DFT results

crystal & space group & theory & average DOS within approximately ±0.2 eV of the Fermi level [states/eV per atom] \\
\hline
Zn$_3$AuCo & P3m1 & DFT (LDA) & 0.609 \\